Computed values

tetragonal ZnCuPt (space group I4mm, No. 107) by r2SCAN → volume per atom 13.3 Å^3/atom